Compound & Symmetry & System & Method & Remark & WF [eV] \\
\hline
Ga$_4$S$_3$Te$_3$ & Cm & freestanding sheet, 1 ML & LDA & doubtful & 4.97 \\
MgZr$_2$Pt & - & slab cut parallel to the (110) plane, ca. 12 Å thick, outermost magnesium exchanged for calcium & PBEsol & - & 3.23 \\
HfNb$_2$Si$_2$ & - & slab cut parallel to the (100) plane, with a thickness of about 10 Å, orientation given in the ordered crystal's own axes & HSE06 & - & 4.09 \\
Zr$_4$PtAg(110) slab & P4/mmm & 9.4-Å-thick slab & r2SCAN & - & 3.72 \\
Sc2Ni6Si & - & (0001) film, about 11 Å thick (on the ordered crystal's own axes) & r2SCAN & - & 4.55 \\
HfZrZn4 & Immm & (100) surface, 6.4 Å film & HSE06 & - & 4.40 \\
Nb$_2$Fe(100) slab & I4/mcm & 12.0-Å-thick slab & HSE06 & - & 3.06 \\
YZnRhGe$_2$(100) slab & I$\bar{4}$m2 & 4.0-Å-thick slab & HSE06 & - & 3.98 \\